Calculated properties

Within r2SCAN+rVV10, a slab model of the monoclinic Hf₀.₅Zr₀.₅O₂ (001) surface (P21/c, free-standing, 6 cation layers) (Hf planes alternating with Zr planes, each surface with 1 excess O bound as peroxo species per 27 Å² cell) (remark: not checked against measurements) is found to have a mean cation–O bond length for 2-coordinate O on the higher-vacuum-level side of 1.97 Å, an average Bader charge of O bonded to 2 cations at the surface with the higher vacuum level of -1.20 e, a mean cation–O bond length for 3-coordinate O on the higher-vacuum-level side of 2.10 Å, an average Bader charge of O bonded to 3 cations at the surface with the higher vacuum level of -1.29 e, a mean cation–O bond length for 4-coordinate O on the higher-vacuum-level side of 2.22 Å and an average Bader charge of O bonded to 4 cations at the surface with the higher vacuum level of -1.36 e.